First-principles data

amorphous SiO2 with 4.1 OH per nm², reaction O-H* + TiI4 → O-TiI3* + HI, 1.45 nm² cell; r²SCAN+rVV10 (remark: one patch of a glass that a learned potential made; the slab has a lower form); H-I distance at the transition state (a bond that the reaction forms): 2.01 Å; Ti-O distance at the transition state (a bond that the reaction forms): 1.94 Å; O-H distance at the transition state (a bond that the reaction breaks): 1.11 Å; Ti-I distance at the transition state (a bond that the reaction breaks): 3.64 Å; lower bound on the transition state's imaginary frequency: 41 cm-1; zero-point correction to the transition-state energy (relative to the separated reactants): -0.08 eV